Simulation summary

According to TASK, an O vacancy near the interface of orthorhombic Hf0.5Zr0.5O2(100) on amorphous Al2O3 (5.9 Å into the orthorhombic Hf0.5Zr0.5O2 from interface 1, at a site bonded to 1 Hf + 2 Zr) (remark: one site in one model; a metastable level in HSE06; the defect moves or rebonds away from this site; the same calculation in HSE06 missed its lab check) has a trap level Et(+2/+1) referenced to EV of orthorhombic Hf0.5Zr0.5O2 of 4.67 eV.